trigonal Cd₂Rb₂Si₂O₇(101̄2) slab (P3̄1m)
functional: r2SCAN+rVV10
E_surf: 1.0 J/m^2

tetragonal Ti₂ON (P4/mmm)
functional: r²SCAN
remark: the magnetic order is undecided
maximum on-site magnetic moment: 0.35 μ_B
saturation magnetisation μ_0M_s: 0.00 T
magnitude of the spin polarisation of the Fermi-level density of states: 0.00 %
ferromagnetic stabilization energy relative to the lowest competing magnetic order: -3 meV per magnetic atom

orthorhombic AlGaZnO₄ (Imma)
functional: first-order quasi-harmonic phonons in HSE06 (with r2SCAN's k-mesh correction)
degree of cancellation of the positive part of the thermal expansion by negative-γ phonon modes at 300 K with the HSE06 hybrid functional: 0.00 %

NbS3-HP (P21/m)
functional: G0W0@r2SCAN
τh at 2 eV (G₀W₀): 10.9 fs
hole λ_inel (2 eV, G₀W₀): 2.3 nm

orthorhombic CuNb₂Si₂ (Immm)
functional: r²SCAN
r2SCAN square-wire resistivity ρ (w = 8 nm, T = 300 K, any SOC correction included): 32.0 μΩ·cm
Drude momentum relaxation time of electrons at 300 K in r2SCAN, with any spin-orbit coupling correction included: 11.4 fs
r2SCAN Ziman electron-phonon resistivity at 77 K, SOC-corrected where applicable: 2.87 μΩ·cm
r2SCAN plasma energy including any spin-orbit correction: 4.28 eV
temperature coefficient of the phonon-limited resistivity at 300 K: 0.385 % per K
ratio of worst-direction to best-direction resistivity in r2SCAN, after any SOC correction: 1.57

rhombohedral GdLiTe₂ (R3̄m)
functional: HSE
theoretical direct band gap: 2.48 eV

gamma-Y₂Si₂O₇(0 1 1) slab (P2₁/c)
functional: r²SCAN
E_surf: 1.3 J/m^2

orthorhombic Ta₃AuO₈ (Ibam)
functional: r²SCAN
modulus of rigidity: 63 GPa
elastic modulus (E): 173 GPa